Simulation summary

r²SCAN run on Pd3ScSr2Sb4 in #115 finished: unscreened Drude plasma energy = 3.38 eV, smallest principal value of unscreened ħω_p = 1.25 eV, lowest-energy plasmon = 13.32 eV, total solar absorptance of an opaque surface = 55 %, fraction of daylight transmitted by a 10-nm-thick film = 37 %, energy width ΔE of the hyperbolic window = 0.18 eV
r²SCAN run on PdBa2O2F2 in #139 finished: unscreened Drude plasma energy = 2.04 eV, smallest principal value of unscreened ħω_p = 0.02 eV, lowest-energy plasmon = 1.00 eV, interband absorption edge = 1.13 eV, transparency bandwidth above the plasmon resonance = 0.13 eV, total solar absorptance of an opaque surface = 82 %